WC gives YF3 (Pm-3m) a calculated bandgap of 7.5 eV.
r2SCAN meta-GGA gives monoclinic LuHOSe(100) surface (P21/m, no. 11) (film 15.2 angstroms in thickness) a surface energy σ of 0.5 J/m^2.
SevenNet-0 (machine-learned potential) gives rhombohedral Ti3CoS6(11-20) surface (R-3, no. 148) (film 8.6 angstroms in thickness) a surface energy σ of 0.5 J/m^2.
r2SCAN meta-GGA gives a P_Se center (site 1 of 4) in trigonal CdZn5S2Se4 (P3m1, no. 156) (site fraction 1/12) a calculated maximum bandgap in the neighbourhood of the Fermi energy of 1.536 eV and a calculated energy gap between occupied and unoccupied states of 0.000 eV.